Simulation summary

compound & symmetry & system & experiment & functional & remark & calculated band-gap energy [eV] \\
\hline
TiRuAl2 & F-43m & - & - & GW (G0W0 from HSE06) & - & 0.66 \\
C$_{3}$H$_{5}$AuClN & P2$_{1}$/m & under 2 GPa pressure & - & HLE17 & - & 3.85 \\
CuGaSe$_{4}$Sn & I-4 & -2% biaxial strain parallel to (001) & unstrained CuGaSe4Sn (tetragonal): band gap 1.42 eV & hybrid DFT (HSE06) & - & 1.50 \\
ζ′-Au$_{5}$Sn & - & +4.5% [0001]/[1-100] shear strain & unstrained Au5Sn (R32): band gap 0 eV (a metal, no gap) & hybrid DFT (HSE06) & - & 0.00 \\
CoRu2Al2 & Imm2 & - & - & PBEsol+DMFT & - & 0.00 \\
Na3Ba3P2Bi & P-62m & at 3 GPa & - & DFT (PBEsol) & - & 0.69 \\
CsI$_{6}$V & F-43m & - & - & WC & - & 0.00 \\
CoNi$_{4}$Pt$_{3}$ & P4/mmm & - & - & MS-PBEl & - & 0.00 \\
CaPdGa2Ge & I4mm & - & - & HISS & - & 0.00 \\
Hf$_{4}$Se$_{5}$Te$_{5}$Ti & P3m1 & ε_[1-100] = +0.75%, uniaxial & - & hybrid DFT (HSE06) & - & 0.00 \\
Sr3ZnO4 & Amm2 & on the lattice of Ba3ZnO4 & - & DD-r2SCANH & - & 3.93 \\
MnAu5 & Cmmm & - & - & hybrid DFT (HSE06) & - & 0.00 \\
Al$_{4}$BaO$_{8}$Pb & Pm & - & - & DFT-LDA & - & 3.94 \\
CKNO & R3m & - & - & hybrid DFT (HSE06) & - & 5.76 \\
Mg6MnO8 & Fm-3m & - & - & PBE0-1/3 & - & 5.81 \\
GeSi$_{5}$V$_{3}$ & I4mm & - & - & DFT (r2SCAN) & - & 0.00 \\
LN-type O$_{3}$TiZn & - & ε_[0001] = +1.2%, uniaxial & unstrained O3TiZn (R-3): band gap 3.1 eV & hybrid DFT (HSE06) & - & 4.61 \\
Ti2InN & R3m & - & Ti2InN (Cr2AlC type, P63/mmc): band gap 0 eV (a metal, no gap) & DFT-LDA & - & 0.00 \\
Co$_{4}$GeMn$_{2}$Si & P4/mmm & - & - & PBEsol+DMFT & - & 0.00 \\
Cd$_{6}$MgS$_{8}$Zn & P-42m & under 2 GPa pressure & - & DFT (r2SCAN) & - & 2.01 \\
Au$_{2}$ClF$_{3}$ & C2 & +5.4% [001]/[010] shear strain & - & DFT-LDA & doubtful: the gap is so narrow that the bands may be crossed or inverted & 0.13 \\
C$_{2}$H$_{6}$Cl$_{5}$SeTa & Cmc2$_{1}$ & - & - & DFT-LDA & - & 2.06 \\
hexagonal F$_{6}$MnRb$_{2}$ & - & ferromagnetic & - & DFT (r2SCAN) & - & 3.63 \\
As$_{4}$SSc$_{4}$Zn & R3m & - & - & hybrid DFT (HSE06) & - & 2.04 \\
Cu$_{3}$In & Fm-3m & - & - & r2SCAN+SOC & - & 0.00 \\
Ga$_{2}$MgTe$_{4}$ & I422 & - & - & hybrid DFT (HSE06) & - & 0.17 \\
CaLiBi & P4/nmm & - & - & WC & - & 0.72 \\
C$_{4}$H$_{12}$I$_{4}$N$_{2}$ & P-1 & under 9 GPa pressure & - & evGW@r2SCAN & - & 3.40 \\
2H delafossite CuO$_{2}$Y & - & (10-10)-plane biaxial strain: +2.4%, cell clamped out of plane & unstrained CuO2Y (phase not stated): optical gap 3.5 eV & GW (G0W0 from HSE06) & - & 4.27 \\
In$_{2}$PdRh & Pm-3m & - & - & DFT (PBEsol) & - & 0.00 \\
AgAlMg$_{2}$Te$_{4}$ & I-42m & - & - & GW (G0W0 from HSE06) & - & 3.17 \\
MoSi$_{4}$Ta$_{2}$Ti & Pmm2 & ε_[010] = +0.5%, uniaxial & - & DFT (PBEsol) & - & 0.00 \\